Bi3SbSeTe5 in Cm by optB88-vdW (remark: doubtful: the gap is so narrow that the bands may be inverted) → electron effective mass m* 0.11 m0
lithium gallium disulfide in Pmn21 by DFT (PBEsol) → electron effective mass m* 0.30 m0
Ge2N8Si3Zr in Pm by DFT (PBEsol) (remark: doubtful) → electron effective mass m* 0.52 m0
ordered In0.5Al0.5B2N3 in Cm by DFT (PBE) → electron effective mass m* 1.20 m0
ScInN2 in I41/amd by DFT-LDA → electron effective mass m* 0.22 m0
Br3I3K2Li3Tl in Cm by DFT (PBE) → electron effective mass m* 0.71 m0
H6InO6Y in P-6 by DFT (PBE) → electron effective mass m* 0.38 m0
In8AlGa3P12 in P1 by DFT (PBEsol) → electron effective mass m* 0.08 m0
BaSrZrTiO6 in Pmmm by PBE+U → electron effective mass m* 0.63 m0
ordered In0.75Al0.25Te in Cmcm by r2SCAN meta-GGA → electron effective mass m* 0.62 m0
Al2O6ScY in R3 by DFT (PBEsol) → electron effective mass m* 0.69 m0
O4PV in I-4 by WC (remark: doubtful) → electron effective mass m* 2.37 m0
rock-salt rubidium chloride by DFT (PBEsol) → electron effective mass m* 0.42 m0; vs observed: electron mass 1.03 m_e (polaron mass, cyclotron resonance)
ordered Hf0.5Zr0.5WN2O2 in P1 by LAK → electron effective mass m* 0.94 m0
Al2TeSe, sheet by GLLB-SC (remark: doubtful) → electron effective mass m* 0.48 m0
ordered Hf0.5Ti0.5NiSn in Pmn21 by WC (remark: doubtful) → electron effective mass m* 0.67 m0
GaO3Sc in R32 by DFT (PBEsol) → electron effective mass m* 0.44 m0
BrPSn in Cm by rev-vdW-DF2 → electron effective mass m* 0.31 m0
Ge3Pb5Se8, nanosheet by r2SCAN meta-GGA → electron effective mass m* 0.76 m0
N2OSiTi in Cm by DFT (PBE) → electron effective mass m* 1.85 m0
Ba6SiGeO10 in I-42m by SCAN (remark: doubtful) → electron effective mass m* 0.60 m0
In3Al3Sb2P2As2 in Cm by DFT (PBEsol) → electron effective mass m* 0.09 m0
ordered ZnTe0.25Se0.75 in P-43m by DFT (PBE) → electron effective mass m* 0.08 m0
Sn3GeO4 in I4mm by TPSS → electron effective mass m* 0.27 m0
ordered Ba0.5Sr0.5ZrO3 in I-42m by r2SCAN meta-GGA → electron effective mass m* 0.70 m0
ZnCd3Te3Se in R3m by r²SCAN+D3(BJ) → electron effective mass m* 0.10 m0
Lu2Si4TaNbO16 in P-4m2 by DFT-LDA → electron effective mass m* 1.88 m0
S4SnZr in P2/m, nanosheet, 2 layers thick by PBE+D3(BJ) (remark: doubtful: the gap is so narrow that the bands may be inverted) → electron effective mass m* 0.36 m0
AlAs2FeO6 in R3m by DFT (PBE) → electron effective mass m* 3.51 m0
r-boron nitride by DFT-LDA → electron effective mass m* 0.49 m0
AlCoLiNaO4 in Cm by DFT (PBE) (remark: doubtful) → electron effective mass m* 1.73 m0
rock-salt barium monosulfide in Fm-3m by WC → electron effective mass m* 0.43 m0